{"compound": "interstitial hydrogen in amorphous indium zinc oxide (In:Zn = 1:3)", "system": "mean over 11 sites with 3 Zn around the hydroxyl's O", "method": "HSE", "remark": "a learned potential made the glass; not checked against measurements", "lowest single-hop barrier, charge +1, proton hopping to another O [eV]": 0.61}
{"compound": "gaseous GaCl(NH2)2", "system": "name: diamidochlorogallium", "method": "binary-encounter-Bethe (BEB) theory on Hartree-Fock orbitals with an ωB97M-V threshold", "remark": "not checked against measurements", "σ_max (total electron-impact ionization) [Å²]": 10.8, "electron energy at the peak of the ionisation cross section [eV]": 78}
{"compound": "gas-phase oxidative addition of Si₂H₆ to [Rh(acac)(cod)] to give [Rh(SiH₃)₂(acac)(cod)]", "system": "acac: acetylacetonate, cod: 1,5-cyclooctadiene", "method": "transition-state theory with Eckart tunneling on r²SCAN-D4//ωB97X-D3(BJ)", "remark": "the same calculation in ωB97M-V missed its lab check on rates; may be far slower at low pressure", "base-10 logarithm of the limiting high-pressure rate constant k_∞ in cm³ molecule⁻¹ s⁻¹ at 100 °C": -21.8, "base-10 logarithm of the limiting high-pressure rate constant k_∞ in cm³ molecule⁻¹ s⁻¹ at 200 °C": -20.4, "base-10 logarithm of the limiting high-pressure rate constant k_∞ in cm³ molecule⁻¹ s⁻¹ at 300 °C": -19.5, "base-10 logarithm of the limiting high-pressure rate constant k_∞ in cm³ molecule⁻¹ s⁻¹ at 400 °C": -18.8}
{"compound": "cobalt (Co)", "space_group": "Fm3̄m, No. 225", "system": "freestanding [110]-oriented nanowire, 0.46 nm in diameter,, 4 atoms per repeat", "method": "r²SCAN on rescaled PBEsol geometries", "largest local magnetic moment on any atom [μB]": 2.00, "minimum local magnetic moment (negative if antiparallel to the largest) [μB]": 1.99, "sum of local magnetic moments per 4-atom cell [μB]": 7.98}
{"compound": "single molybdenum adatom on the (100) surface of copper with quarter-monolayer carbon coverage", "method": "r²SCAN+rVV10", "remark": "this method missed its lab check on metal adatoms; the adatom is metastable, as it's lower once it enters or rearranges the surface; the added element's arrangement is assumed", "E_ad, free-atom reference (negative for exothermic adsorption) [eV]": -3.575}
{"compound": "TaBr⁺ formation from gaseous TaBr₂⁺ by neutral loss of Br", "method": "ωB97M-V//ωB97X-D3(BJ)", "remark": "not checked against measurements", "dissociation energy D_0 [eV]": 4.13}
{"compound": "underdense amorphous InGaZnO₄ of density 4.75 g/cm³", "system": "Zn atom (with a share of the trapped electrons; neighbours O at 1.95, 2.04 and 2.04 Å; nearest metal Ga at 2.55 Å; 1.67 Å from the defect) at an O vacancy (charge 0; the missing O was bonded to 1 Ga and 2 Zn; nearest metals Ga at 1.5 Å, Zn at 1.7 Å, Zn at 2.8 Å, In at 3.1 Å and Ga at 3.6 Å)", "method": "LAK on r²SCAN geometries", "remark": "such values missed their lab check; a learned potential made the glass; the sign means little, as η is near 1", "C_Q (e²qQ/h) of ⁶⁷Zn [MHz]": -19.7, "electric-field-gradient (EFG) asymmetry η": 0.92}
{"compound": "CuAu-ordered GaAlAs2", "space_group": "P-4m2", "system": "Mo on Ga's site, an ordered alloy", "method": "r²SCAN", "QTAIM charge of the Mo atom with the defect in the +1 charge state [e]": 0.96}
{"compound": "cyclic adsorbate cyclo[CH₂CH₂CHCHCH] on an Ir(211) slab", "method": "optB88-vdW//rev-vdW-DF2", "remark": "the same calculation in rev-vdW-DF2 missed its lab check", "reaction energy of formation from gaseous CH₄ and gaseous H₂ [eV]": 2.76}
{"compound": "amorphous Al₂O₃ bearing 7.2 OH groups per square nanometer", "system": "surface Al atom (bonded to 4 O, and to C of the adsorbate; 1.7 Å below the adsorbate-free surface's top heavy atom) beside intact adsorbed 1,3-dimethylimidazol-2-ylidene, coverage 0.90 per nm²", "method": "PBEsol ΔSCF on r²SCAN+rVV10 geometries", "remark": "one small patch, and a learned potential made the glass; the surface is metastable, as it has a lower form; its calibration, in a metal, may not carry over", "BE(Al 2p3/2) relative to E_vac of the surface prior to adsorption (single-line experimental calibration) [eV]": 79.29}
{"compound": "Ta at a Σ3(110) twist GB in bcc Mo", "system": "one solute atom per 0.84 nm²", "method": "r²SCAN", "remark": "not checked against measurements", "free-surface segregation energy, ΔE_seg^FS, relative to substitutional solute in bulk Mo, for the lowest-energy site on either fracture surface (negative = segregation favored) [eV]": 0.02}
{"compound": "ceria (cerium dioxide)", "space_group": "Fm3̄m, No. 225", "system": "B_{Ce}, with the pure elements as reservoirs", "method": "r²SCAN with HSE06 band edges", "remark": "not checked against measurements", "midgap formation energy [eV]": 7.59, "equilibrium charge state for a mid-gap Fermi level [e]": -1}